crystal & space group & functional & remark & result \\
\hline
CaAg2SiTe4 & I-42m & r2SCAN with spin–orbit coupling & - & 900 K conductivity-to-relaxation-time ratio (undoped) 0.00087 ×10¹⁸ per Ω m s \\
ordered Sr₁.₂₅Ca₀.₇₅Si & Pm, no. 6 & HSE06 with spin–orbit coupling & - & intrinsic σ/τ along the most conductive axis at 600 K 0.0037 ×10¹⁸ per Ω m s; intrinsic σ/τ along the most conductive axis at 900 K 0.10 ×10¹⁸ per Ω m s; σ_2/τ (undoped, 600 K) 0.0016 ×10¹⁸ per Ω m s; σ_2/τ (undoped, 900 K) 0.038 ×10¹⁸ per Ω m s; smallest principal value of intrinsic σ/τ at 600 K 0.00084 ×10¹⁸ per Ω m s; smallest principal value of intrinsic σ/τ at 900 K 0.026 ×10¹⁸ per Ω m s \\
intermetallic Sr₂CaBi₂ & P3̄m1, no. 164 & r2SCAN with spin–orbit coupling & The undoped crystal's own electrons and holes change the coefficient by 10 μV/K or more up to 10¹⁸ per cm³ at 600 K and up to 10¹⁹ at 900 K, and the second set's often at heavier doping and lower temperature too. Those values hang on the gap, and on giving electrons and holes the same relaxation time. r2SCAN usually makes a gap too narrow. HSE06 gives these bands a gap of 0.32 eV & 300 K conductivity-to-relaxation-time ratio (undoped) 0.00037 ×10¹⁸ per Ω m s; 600 K conductivity-to-relaxation-time ratio (undoped) 0.053 ×10¹⁸ per Ω m s; 900 K conductivity-to-relaxation-time ratio (undoped) 0.38 ×10¹⁸ per Ω m s \\
barium calcium zinc antimonide (BaCaZnSb₂) & Cmc2₁, no. 36 & r2SCAN with spin–orbit coupling & The undoped crystal's own electrons and holes change the coefficient by 10 μV/K or more up to 10¹⁸ per cm³ at 300 K, up to 10¹⁹ at 600 K and up to 10¹⁹ at 900 K, and the second set's often at heavier doping and lower temperature too. Those values, of which some even have their sign reversed, hang on the gap, and on giving electrons and holes the same relaxation time. r2SCAN usually makes a gap too narrow. HSE06 gives these bands a gap of 0.36 eV & intrinsic σ/τ along the a axis at 300 K 0.029 ×10¹⁸ per Ω m s; intrinsic σ/τ along the a axis at 600 K 0.66 ×10¹⁸ per Ω m s; intrinsic σ/τ along the a axis at 900 K 2.4 ×10¹⁸ per Ω m s; σ_bb/τ at zero doping and T = 300 K 0.0079 ×10¹⁸ per Ω m s; σ_bb/τ at zero doping and T = 600 K 0.17 ×10¹⁸ per Ω m s; σ_bb/τ at zero doping and T = 900 K 0.62 ×10¹⁸ per Ω m s \\
CaMgSn & Pnma & HSE06 with spin–orbit coupling & - & intrinsic σ/τ along the a axis at 300 K 7.8 ×10¹⁸ per Ω m s; intrinsic σ/τ along the a axis at 600 K 9.7 ×10¹⁸ per Ω m s; intrinsic σ/τ along the a axis at 900 K 12 ×10¹⁸ per Ω m s; σ_bb/τ at zero doping and T = 300 K 4.7 ×10¹⁸ per Ω m s; σ_bb/τ at zero doping and T = 600 K 7.5 ×10¹⁸ per Ω m s; σ_bb/τ at zero doping and T = 900 K 12 ×10¹⁸ per Ω m s \\
As1 Be1 Ge1 P1 & Cc, no. 9 & HSE06 with spin–orbit coupling & - & intrinsic σ/τ along the most conductive axis at 900 K 0.0023 ×10¹⁸ per Ω m s; σ_2/τ (undoped, 900 K) 0.0017 ×10¹⁸ per Ω m s; smallest principal value of intrinsic σ/τ at 900 K 0.0010 ×10¹⁸ per Ω m s \\
δ-Y₂S₃ & P2₁/m, no. 11 & r2SCAN with spin–orbit coupling & - & 900 K conductivity-to-relaxation-time ratio (undoped) 3.4e-05 ×10¹⁸ per Ω m s \\
Au1 S2 Sb2 & P2₁/m, no. 11 & r2SCAN with spin–orbit coupling & The undoped crystal's own electrons and holes change the coefficient by 10 μV/K or more up to 10²¹ per cm³ at 300 K, up to 10²¹ at 600 K and up to 10²¹ at 900 K, and the second set's often at heavier doping and lower temperature too. Those values hang on the overlap, and on giving electrons and holes the same relaxation time. r2SCAN can close a real gap. HSE06 gives these bands no gap & intrinsic σ/τ along the most conductive axis at 300 K 270 ×10¹⁸ per Ω m s; intrinsic σ/τ along the most conductive axis at 600 K 280 ×10¹⁸ per Ω m s; intrinsic σ/τ along the most conductive axis at 900 K 280 ×10¹⁸ per Ω m s; σ_2/τ (undoped, 300 K) 62 ×10¹⁸ per Ω m s; σ_2/τ (undoped, 600 K) 63 ×10¹⁸ per Ω m s; σ_2/τ (undoped, 900 K) 63 ×10¹⁸ per Ω m s \\
hafnium sulfide (HfS₃) & P2₁/m, no. 11 & r2SCAN with spin–orbit coupling & - & 900 K conductivity-to-relaxation-time ratio (undoped) 0.0019 ×10¹⁸ per Ω m s \\
barium yttrium copper sulfide (BaYCuS₃) & Cmcm, no. 63 & r2SCAN with spin–orbit coupling & - & 900 K conductivity-to-relaxation-time ratio (undoped) 0.0011 ×10¹⁸ per Ω m s \\
SrBiGaO5 & C2/c & r2SCAN with spin–orbit coupling & - & 900 K conductivity-to-relaxation-time ratio (undoped) 0.00048 ×10¹⁸ per Ω m s \\
mercury arsenide (HgAs₂) & P3̄m1, no. 164 & r2SCAN with spin–orbit coupling & The undoped crystal's own electrons and holes change the coefficient by 10 μV/K or more up to 10¹⁸ per cm³ at 300 K, up to 10¹⁹ at 600 K and up to 10²⁰ at 900 K, and the second set's often at heavier doping and lower temperature too. Those values, of which some even have their sign reversed, hang on the gap, and on giving electrons and holes the same relaxation time. r2SCAN usually makes a gap too narrow. HSE06 gives these bands a gap of 0.26 eV & 300 K conductivity-to-relaxation-time ratio (undoped) 0.13 ×10¹⁸ per Ω m s; 600 K conductivity-to-relaxation-time ratio (undoped) 1.9 ×10¹⁸ per Ω m s; 900 K conductivity-to-relaxation-time ratio (undoped) 5.9 ×10¹⁸ per Ω m s \\
magnesium arsenide (MgAs₂) & I4₁22, no. 98 & HSE06 with spin–orbit coupling & - & 900 K conductivity-to-relaxation-time ratio (undoped) 0.00036 ×10¹⁸ per Ω m s \\
InS & R-3m & r2SCAN with spin–orbit coupling & - & intrinsic σ/τ along the a axis at 600 K 2.7e-05 ×10¹⁸ per Ω m s; intrinsic σ/τ along the a axis at 900 K 0.0023 ×10¹⁸ per Ω m s; intrinsic electrical conductivity in the c direction divided by the relaxation time at 600 K 5.8e-05 ×10¹⁸ per Ω m s; intrinsic electrical conductivity in the c direction divided by the relaxation time at 900 K 0.0047 ×10¹⁸ per Ω m s \\
lanthanum nickel oxide (La₄NiO₈) & Cmmm, no. 65 & r2SCAN+U with spin–orbit coupling & The undoped crystal's own electrons and holes change the coefficient by 10 μV/K or more up to 10¹⁹ per cm³ at 900 K, and the second set's often at heavier doping and lower temperature too. Those values hang on the gap, and on giving electrons and holes the same relaxation time. HSE06 gives these bands a gap of 2.18 eV & 600 K conductivity-to-relaxation-time ratio (undoped) 0.00024 ×10¹⁸ per Ω m s; 900 K conductivity-to-relaxation-time ratio (undoped) 0.012 ×10¹⁸ per Ω m s \\
silver bismuth molybdenum oxide (AgBiMo₂O₈) & I4̄m2, no. 119 & r2SCAN with spin–orbit coupling & - & 900 K conductivity-to-relaxation-time ratio (undoped) 0.00011 ×10¹⁸ per Ω m s \\